crystal & symmetry & functional & result \\
\hline
CoNi4MgO8 & P-1 & r2SCAN+U & electron DOS effective mass 0.55 m0; effective conduction band density of states (300 K) 1e+19 cm^-3; gap to the next-higher conduction band in the same spin channel 0.43 eV; ΔE from CBM to opposite-spin CBM 0.17 eV; mh* 2.0 m0; valence-band density-of-states effective mass 1.4 m0 \\
Rb2Cs3H5 & C2/m & r2SCAN+rVV10 & electron DOS effective mass 0.72 m0; effective conduction band density of states (300 K) 1.5e+19 cm^-3; energy separation to the next conduction band 0.35 eV; mh* 2.0 m0; valence-band density-of-states effective mass 2.8 m0; valence band effective density of states Nv at 300 K 1.1e+20 cm^-3 \\
PdKPS4 & P42/mnm & r2SCAN+rVV10 & electron DOS effective mass 0.95 m0; effective conduction band density of states (300 K) 2.3e+19 cm^-3; energy separation to the next conduction band 0.05 eV; mh* 3.8 m0; valence-band density-of-states effective mass 10 m0; valence band effective density of states Nv at 300 K 8.2e+20 cm^-3 \\
PuKGe2Br8 & P-1 & r2SCAN+rVV10 & electron DOS effective mass 11 m0; effective conduction band density of states (300 K) 9e+20 cm^-3; gap to the next-higher conduction band in the same spin channel 0.00 eV; ΔE from CBM to opposite-spin CBM 1.45 eV; valence-band density-of-states effective mass 17 m0; valence band effective density of states Nv at 300 K 1.8e+21 cm^-3 \\
Ag2CdPdCl6 & P1 & r2SCAN+rVV10 & electron DOS effective mass 2.5 m0; effective conduction band density of states (300 K) 1e+20 cm^-3; energy separation to the next conduction band 2.57 eV; mh* 3.9 m0; valence-band density-of-states effective mass 5.4 m0; valence band effective density of states Nv at 300 K 3.2e+20 cm^-3 \\
CrCaSrF7 & Pnma & r2SCAN+U & electron DOS effective mass 18 m0; effective conduction band density of states (300 K) 1.9e+21 cm^-3; gap to the next-higher conduction band in the same spin channel 0.00 eV; ΔE from CBM to opposite-spin CBM 0.86 eV; valence-band density-of-states effective mass 25 m0; valence band effective density of states Nv at 300 K 3.1e+21 cm^-3 \\
PbHClF2 & P21/m & r2SCAN meta-GGA & electron DOS effective mass 0.60 m0; effective conduction band density of states (300 K) 1.2e+19 cm^-3; energy separation to the next conduction band 0.83 eV; mh* 2.6 m0; valence-band density-of-states effective mass 13 m0; valence band effective density of states Nv at 300 K 1.1e+21 cm^-3 \\
AuFrPo2 & P4/mbm & r2SCAN+rVV10 & electron DOS effective mass 3.0 m0; effective conduction band density of states (300 K) 1.3e+20 cm^-3; energy separation to the next conduction band 0.00 eV; mh* 1.0 m0; valence-band density-of-states effective mass 3.3 m0; valence band effective density of states Nv at 300 K 1.5e+20 cm^-3 \\
NpMnTlBr6 & P-31c & r2SCAN+U+rVV10 & electron DOS effective mass 28 m0; effective conduction band density of states (300 K) 3.7e+21 cm^-3; gap to the next-higher conduction band in the same spin channel 0.00 eV; mh* 31 m0; valence-band density-of-states effective mass 18 m0; valence band effective density of states Nv at 300 K 1.9e+21 cm^-3 \\
C8H16Cl2O4Pu & P-1 & r2SCAN+rVV10 & electron DOS effective mass 19 m0; effective conduction band density of states (300 K) 2.1e+21 cm^-3; gap to the next-higher conduction band in the same spin channel 0.00 eV; ΔE from CBM to opposite-spin CBM 0.26 eV; mh* 20 m0; valence-band density-of-states effective mass 7.4 m0 \\
InAsO3 & R3m & r2SCAN meta-GGA & electron DOS effective mass 0.49 m0; effective conduction band density of states (300 K) 8.7e+18 cm^-3; energy separation to the next conduction band 2.16 eV; mh* 2.7 m0; valence-band density-of-states effective mass 2.7 m0; valence band effective density of states Nv at 300 K 1.1e+20 cm^-3 \\
Mn2NiO4 & Imma & r2SCAN+U & electron DOS effective mass 1.5 m0; effective conduction band density of states (300 K) 4.6e+19 cm^-3; gap to the next-higher conduction band in the same spin channel 0.00 eV; ΔE from CBM to opposite-spin CBM 1.31 eV; mh* 3.4 m0; valence-band density-of-states effective mass 2.9 m0 \\
Nb2TeO8 & C2/m & r2SCAN meta-GGA & electron DOS effective mass 0.84 m0; effective conduction band density of states (300 K) 1.9e+19 cm^-3; energy separation to the next conduction band 1.87 eV; mh* 5.4 m0; valence-band density-of-states effective mass 9.3 m0; valence band effective density of states Nv at 300 K 7.1e+20 cm^-3 \\
CoLa7Cl12 & R-3 & r2SCAN+rVV10 & electron DOS effective mass 13 m0; effective conduction band density of states (300 K) 1.2e+21 cm^-3; energy separation to the next conduction band 0.00 eV; mh* 3.1 m0; valence-band density-of-states effective mass 7.3 m0; valence band effective density of states Nv at 300 K 4.9e+20 cm^-3 \\
BiAg5F8 & I-4m2 & r2SCAN meta-GGA & electron DOS effective mass 2.3 m0; effective conduction band density of states (300 K) 8.6e+19 cm^-3; energy separation to the next conduction band 2.91 eV; mh* 8.9 m0; valence-band density-of-states effective mass 15 m0; valence band effective density of states Nv at 300 K 1.5e+21 cm^-3 \\
IrNiCs2O6 & P-3m1 & r2SCAN+U & electron DOS effective mass 17 m0; effective conduction band density of states (300 K) 1.7e+21 cm^-3; gap to the next-higher conduction band in the same spin channel 0.00 eV; mh* 6.9 m0; valence-band density-of-states effective mass 8.1 m0; valence band effective density of states Nv at 300 K 5.7e+20 cm^-3 \\